First-principles data

Crystal & Space group & System & Functional & Length of the most stretched Mo–S bond at 0% shear strain [angstrom] & Length of the most stretched Mo–S bond at 1.4% shear strain [angstrom] & Length of the most stretched Mo–S bond at 3.5% shear strain [angstrom] & Length of the most stretched Mo–S bond at 5.2% shear strain [angstrom] & Length of the most stretched Mo–S bond at 6.1% shear strain [angstrom] & Length of the most stretched Mo–S bond at 7% shear strain [angstrom] \\
\hline
MoS$_{2}$ & P6$_{3}$/mmc, No. 194 & 2H structure, (0001)[2-1-10] shear strain applied, other strain components free to relax & r2SCAN+rVV10 & 2.404 & 2.404 & 2.405 & 2.405 & 2.405 & 2.405 \\